Calculated properties

| Compound | System | Functional | Remark | Result |
|---|---|---|---|---|
| Ta(CH3CH(CH2)CH3)I4 adsorbed on Al-terminated Al3Ta(110) | - | rev-vdW-DF2 | some starts fell apart, so it may be short-lived | net QTAIM charge on the adsorbate -2.06 e; ΔΦ upon adsorption (1 adsorbate per 1.4 nm²) 1.01 eV; highest harmonic vibrational frequency of the adsorbate 3005 cm⁻¹ |
| aniline adsorbed on bare TiN(100) | not dissociated, surface concentration 0.86E14 cm-2 | r2SCAN+rVV10 | - | net atoms-in-molecules (Bader) charge on the adsorbate -0.05 e; work function change upon adsorption -0.45 eV |
| MeOH adsorbed on bare monoclinic ZrO2(-111) | coverage 0.75 per nm², intact | r2SCAN+rVV10 | - | net atoms-in-molecules (Bader) charge on the adsorbate -0.01 e; adsorbate-induced shift of the vacuum level -0.32 eV |
| TiCl adsorbed on the (131) surface of C54-phase TiSi2 with mixed Si/Ti termination (lattice parameters a < b < c) | - | rev-vdW-DF2 | - | net QTAIM charge on the adsorbate 0.45 e; ΔΦ upon adsorption (1 adsorbate per 1.11 nm²) -0.05 eV; highest harmonic vibrational frequency of the adsorbate 305 cm⁻¹ |
| SiF3 adsorbed on Ir(111) | - | rev-vdW-DF2 | - | net QTAIM charge on the adsorbate 0.31 e; ΔΦ upon adsorption (1 adsorbate per 1.03 nm²) 0.62 eV; highest harmonic vibrational frequency of the adsorbate 869 cm⁻¹ |
| Zr(NMe2)4 adsorbed on Mo(110), with half a layer of O in threefold hollows (2×1) | not dissociated, surface concentration 0.89E14 cm-2 | r2SCAN+rVV10 | partly dissociated, with a bond stretched by over 18% | net atoms-in-molecules (Bader) charge on the adsorbate 0.28 e; work function change upon adsorption -1.57 eV |
| SiCl4 adsorbed on 4H-SiC(0001), with one H on each top Si atom | coverage 1.02 per nm², intact | r2SCAN+rVV10 | - | net atoms-in-molecules (Bader) charge on the adsorbate -0.01 e; adsorbate-induced shift of the vacuum level -0.03 eV |
| adsorbed Ru(C2H5)Cl(CO)3 on Ru(0001) | - | rev-vdW-DF2 | a ligand is bound by another atom than usual | net QTAIM charge on the adsorbate -1.09 e; ΔΦ upon adsorption (1 adsorbate per 1.59 nm²) 0.16 eV; highest harmonic vibrational frequency of the adsorbate 3036 cm⁻¹ |
| SiOH adsorbed on Ru/Si-terminated CsCl-type RuSi(110) | - | rev-vdW-DF2 | - | net QTAIM charge on the adsorbate 0.54 e; ΔΦ upon adsorption (1 adsorbate per 0.97 nm²) -0.46 eV; highest harmonic vibrational frequency of the adsorbate 3683 cm⁻¹ |
| octafluorocyclobutane adsorbed on Si(100)-(2×1), with one OH and one H on each dimer, and every OH on the same side of the row | not dissociated, surface concentration 0.85E14 cm-2 | r2SCAN+rVV10 | - | net atoms-in-molecules (Bader) charge on the adsorbate -0.03 e; adsorbate-induced shift of the vacuum level 0.02 eV |
| atomic Cl adsorbed on bare Co(0001) | coverage 1.19 per nm² | r2SCAN+rVV10 | - | net atoms-in-molecules (Bader) charge on the adsorbate -0.56 e; work function change upon adsorption -0.04 eV; adsorbate magnetic moment, Hirshfeld spin analysis, magnitude 0.09 Bohr magnetons |
| Zr(NEtMe)4 adsorbed on bare Cu(111) | coverage 0.67 per nm², intact | r2SCAN+rVV10 | - | net atoms-in-molecules (Bader) charge on the adsorbate 0.11 e; work function change upon adsorption -1.35 eV |
| AlEt3 adsorbed on hydroxylated monoclinic HfO2(-111), with 2.3 terminal OH, 2.3 bridging OH and 2.3 H2O per nm² | not dissociated, surface concentration 0.76E14 cm-2 | r2SCAN+rVV10 | a bond of the surface opens | net atoms-in-molecules (Bader) charge on the adsorbate 0.06 e; adsorbate-induced shift of the vacuum level 0.27 eV |
| NiCp2 adsorbed on bare α-Al2O3(0001) | not dissociated, surface concentration 0.73E14 cm-2 | r2SCAN+rVV10 | partly dissociated, with a bond stretched by over 18% | net atoms-in-molecules (Bader) charge on the adsorbate -0.16 e; adsorbate-induced shift of the vacuum level 0.28 eV; adsorbate magnetic moment, Hirshfeld spin analysis, magnitude 1.77 Bohr magnetons |
| RhOCp adsorbed on Rh(211) | - | rev-vdW-DF2 | a bond is so stretched that an adsorbate may be little more than its pieces | net QTAIM charge on the adsorbate -0.69 e; ΔΦ upon adsorption (1 adsorbate per 1.07 nm²) -0.53 eV; highest harmonic vibrational frequency of the adsorbate 3110 cm⁻¹ |
| N,N'-diisopropyl-N'',N''-dimethylguanidine adsorbed on α-cristobalite SiO2(101) with 4.9 single silanols per nm² | not dissociated, surface concentration 0.61E14 cm-2 | r2SCAN+rVV10 | at best metastable, as a reacted form is lower in r2SCAN+rVV10 | net atoms-in-molecules (Bader) charge on the adsorbate 0.14 e; adsorbate-induced shift of the vacuum level -0.67 eV |
| CH3C adsorbed on the Al/Rh-terminated RhAl(110) surface | - | rev-vdW-DF2 | - | net QTAIM charge on the adsorbate -0.37 e; ΔΦ upon adsorption (1 adsorbate per 1.01 nm²) -0.48 eV; highest harmonic vibrational frequency of the adsorbate 2989 cm⁻¹ |
| dmap adsorbed on Al-terminated θ-CuAl2(001) precovered with 2.7 dmap per nm² | 1.83 nm² cell, dmap: 1-dimethylamino-2-propoxide | rev-vdW-DF2 | the surface itself rearranges; the layer rearranges into a higher form than its reference, and a lower one may exist; the search may have missed a lower arrangement of the layer | net QTAIM charge on the adsorbate -0.88 e; adsorption-induced work function change -0.08 eV; highest harmonic vibrational frequency of the adsorbate 3049 cm⁻¹ |
| SiHN(CH3)2 adsorbed on the Si-terminated NiSi2(111) surface | - | rev-vdW-DF2 | - | net QTAIM charge on the adsorbate -0.10 e; ΔΦ upon adsorption (1 adsorbate per 1.15 nm²) -0.87 eV; highest harmonic vibrational frequency of the adsorbate 3018 cm⁻¹ |
| adsorbed COH on Ni(111) | - | rev-vdW-DF2 | - | net QTAIM charge on the adsorbate -0.26 e; ΔΦ upon adsorption (1 adsorbate per 0.85 nm²) -0.43 eV; highest harmonic vibrational frequency of the adsorbate 3543 cm⁻¹ |
| CHF3 adsorbed on the clean RuAl(110) surface | not dissociated, surface concentration 1.00E14 cm-2 | r2SCAN+rVV10 | - | net atoms-in-molecules (Bader) charge on the adsorbate -0.05 e; work function change upon adsorption 0.08 eV |
| CH2F2/hydroxylated anatase TiO2(001), terminal OH density 4.7 nm⁻² | not dissociated, surface concentration 0.78E14 cm-2 | r2SCAN+rVV10 | the real surface's reconstruction is left out | net atoms-in-molecules (Bader) charge on the adsorbate -0.01 e; adsorbate-induced shift of the vacuum level 0.04 eV |
| Si2Cl6 adsorbed on fluorinated wurtzite ZnO(10-10), with 11.9 F per nm² | coverage 0.75 per nm², intact | r2SCAN+rVV10 | the surface is metastable, as it has a lower form; at best metastable, as a reacted form is lower in r2SCAN+rVV10 | net atoms-in-molecules (Bader) charge on the adsorbate 0.05 e; adsorbate-induced shift of the vacuum level -0.07 eV |
| CoCp2 adsorbed on bare NiAl(110) | not dissociated, surface concentration 1.08E14 cm-2 | r2SCAN+rVV10 | - | net atoms-in-molecules (Bader) charge on the adsorbate 0.40 e; work function change upon adsorption -2.30 eV; adsorbate magnetic moment, Hirshfeld spin analysis, magnitude 0.42 Bohr magnetons |
| O2 adsorbed on clean Ge(100)-(2×2), primitive cell, buckled dimers | not dissociated, surface concentration 0.78E14 cm-2 | r2SCAN+rVV10 | at best metastable, as a reacted form is lower in r2SCAN+rVV10 | net atoms-in-molecules (Bader) charge on the adsorbate -1.19 e; adsorbate-induced shift of the vacuum level 0.49 eV; adsorbate magnetic moment, Hirshfeld spin analysis, magnitude 0.00 Bohr magnetons |
| cyclo[CH2CH2CHCHCH] adsorbed on Ni/Si-terminated NiSi(010) (axes b < a < c) | - | rev-vdW-DF2 | - | net QTAIM charge on the adsorbate -1.70 e; ΔΦ upon adsorption (1 adsorbate per 1.16 nm²) -0.62 eV; highest harmonic vibrational frequency of the adsorbate 2975 cm⁻¹ |
| HfCl4 adsorbed on an amorphous Si3N4 surface carrying 4.3 F and 4.3 NH per nm² | not dissociated, surface concentration 0.86E14 cm-2 | r2SCAN+rVV10 | one small patch, and a learned potential made the glass; the surface is metastable, as it has a lower form | net atoms-in-molecules (Bader) charge on the adsorbate -0.06 e; adsorbate-induced shift of the vacuum level 1.22 eV |
| SiH2OH adsorbed on Mo/Si-terminated tetragonal MoSi2(110) | - | rev-vdW-DF2 | - | net QTAIM charge on the adsorbate -0.14 e; ΔΦ upon adsorption (1 adsorbate per 1.25 nm²) 0.26 eV; highest harmonic vibrational frequency of the adsorbate 3644 cm⁻¹ |
| HF-adsorbed hydroxylated bixbyite In2O3 (111) surface, 3.4 bridging OH groups/nm² | not dissociated, surface concentration 0.56E14 cm-2 | r2SCAN+rVV10 | at best metastable, as a reacted form is lower in r2SCAN+rVV10 | net atoms-in-molecules (Bader) charge on the adsorbate -0.11 e; adsorbate-induced shift of the vacuum level 0.40 eV |
| MoO(NH)Cl adsorbed on the Mo/N-terminated (001) surface of β-Mo2N | - | rev-vdW-DF2 | - | net QTAIM charge on the adsorbate -1.06 e; ΔΦ upon adsorption (1 adsorbate per 1.08 nm²) 0.04 eV; highest harmonic vibrational frequency of the adsorbate 3336 cm⁻¹ |